Compound & Symmetry & System & Theory & Remark & Result \\
\hline
amorphous InGaZnO4 of low density (5.24 g/cm³) & - & Ga atom (bonded to 4 O; 2.98 Å from the defect) at interstitial H (charge +1; as a hydroxyl; nearest metals Ga at 2.5 Å, Zn at 2.7 Å, In at 2.9 Å, Ga at 3.0 Å and In at 3.0 Å) & DFT (r2SCAN) & such values missed their lab check; a learned potential made the glass & quadrupole coupling C_Q of ⁷¹Ga -21.9 MHz; field-gradient asymmetry η 0.61 \\
MgO & Fm-3m & interstitial H, charge -1, atom: Mg with 1 H at 1.76 Å and 6 O at 2.14 to 2.25 Å, 1.8 Å from the defect & DFT (r2SCAN) & - & Bader charge of Mg (ground state) 1.67 e; change in the Bader charge of Mg (from the perfect crystal) 0.00 e \\
hydrogenated amorphous carbon with 36 atomic percent hydrogen (simulated as C$_{96}$H$_{54}$) & - & one HF molecule, bottleneck of one simulation cell, 24-membered C ring, centred 1.69 Å from the closest atom of the pristine glass, closest contact H···C 1.76 Å & rev-vdW-DF2 on r2SCAN+rVV10 geometries & not checked against measurements; the glass is a bond-switching model & barrier to permeation (highest point of the easiest path through the glass, relative to the free gas) 0.32 eV; barrier to diffusion (highest point of the easiest path through the glass, relative to the lowest site) 0.86 eV \\
TiN/o-Hf$_{0.5}$Zr$_{0.5}$O$_{2}$/TiN stack in short circuit ((001)-oriented Pca2_1 film, Ti-terminated (111) electrodes) & - & t = 8 cation layers, ordered alloy, B1 TiN strain-matched to the film, abrupt monodomain model, P = 0 for cubic fluorite, 1/2 excess O per outermost cation at the top interface, P pointing from bottom to top & PBEsol on r2SCAN+rVV10 geometries & the same calculation in HSE06 missed its lab check & electron barrier (interface that the polarization points away from) 0.74 eV; electron barrier (interface that the polarization points toward) 0.39 eV; hole barrier (interface that the polarization points away from) 3.31 eV; hole barrier (interface that the polarization points toward) 3.66 eV \\
clean Mo(110) surface & - & reaction Ru(EtCp)2 → Ru(EtCp)* + EtCp* (Ru(EtCp)2 = bis(ethylcyclopentadienyl)ruthenium) at a full inhibitor layer of acetylacetone (enol) (bound by Hacac → C5H7O2* + ½ H2; 3.3 per nm²), A = 1.54 nm², P = 10 Pa & transition-state theory on optB88-vdW//r2SCAN+rVV10 & not checked against measurements; a surface atom is drawn up, over an unknown barrier; from a constrained structure, not a true saddle; its electronic state is in doubt; the final products' energy is unknown; with estimated vibrations & log10 of the net rate per site in s⁻¹, ignoring competing reactions (150 °C) -65.2; log10 of the net rate per site in s⁻¹, ignoring competing reactions (250 °C) -53.1; log10 of the net rate per site in s⁻¹, ignoring competing reactions (350 °C) -44.7 \\
a-SiO$_{2}$ surface at a coverage of 4.1 OH/nm² & - & band of the C-C stretch of CH3 bonded to C (mixed with the wag of CH2 bonded to C and Si; one mode per cell) at the reacting site after the step O-H* + Si(nPr)(OMe)3 → O-Si(nPr)(OMe)2* + MeOH, cell covering 1.5 square nanometres & r2SCAN+rVV10 & such values missed their lab check in r2SCAN+rVV10; one small patch, and a learned potential made the glass; the product may have lower forms & harmonic wavenumber 1047 cm-1; harmonic wavenumber with D in place of H 866 cm-1 \\
third intermediate in the aqueous cleavage of the Si-O bond of SiF3-OAs(OH)2 (a cluster model of arsenic-doped oxide) by HF2⁻ & - & 3 further explicit waters, etchant at 1 mol/L, associative path; at this point: adduct & ωB97M-V/SMD//B3LYP-D4 & - & Si-O Wiberg bond order (bond to the leaving group) 0.74; intrinsic atomic orbital charge on the central Si 2.02 e; intrinsic atomic orbital charge on the leaving O -0.98 e \\
clean Ru(0001) surface & - & HfCl4 adsorbed on a full inhibitor layer of bis(dimethylamino)dimethylsilane (bound by SiMe2(NMe2)2 → SiC6H17N2* + ½ H2; 1.9 per nm²), less one molecule per cell,, cell footprint 1.57 nm² & r2SCAN+rVV10 & not checked against measurements & molecular adsorption energy (negative if bound) -3.17 eV \\
the aqueous cleavage of the Si-Br bond of SiH2(SiH3)-Br (a cluster model of silicon after a halogen's etch) by water (helped by HF) & - & 3 further explicit waters, etchant at 1 mol/L, associative path & ωB97M-V/SMD//B3LYP-D4 & this method missed its lab check; rough, as its top isn't a saddle & gas-phase electronic part of the Gibbs energy barrier at 25 °C -10.3 kJ/mol; continuum solvation part of the Gibbs energy barrier at 25 °C 63.8 kJ/mol; zero-point part of the Gibbs energy barrier at 25 °C -7.1 kJ/mol; thermal enthalpy part of the Gibbs energy barrier at 25 °C -0.3 kJ/mol; entropic (-TΔS) part of the Gibbs energy barrier at 25 °C -0.4 kJ/mol \\
interstitially dissolved C at the (112)[1$\bar{1}$0] symmetric tilt boundary in θ-CuAl$_{2}$ & - & 1 solute atom per 0.83 nm² & DFT (r2SCAN) & not checked against measurements & segregation energy from an interstitial site in bulk CuAl2 (negative if bound) (most stable site) -0.30 eV \\
bis(1,4-di-tert-butyl-1,4-diazabutadiene)cobalt adsorbed on hydroxylated α-Al2O3(0001), with 15.3 bridging OH per nm² & - & coverage 0.73 per nm², intact & r2SCAN+rVV10 & - & shortest nonbonded distance from adsorbate H to surface H 1.97 Å; largest change in Co-N bond length on adsorption 0.010 Å \\
intermetallic LiPtIn$_{2}$ & Fm$\bar{3}$m & at the r2SCAN equilibrium geometry & r2SCAN+SOC & - & mean Fermi velocity 11.7 ×10⁵ m/s \\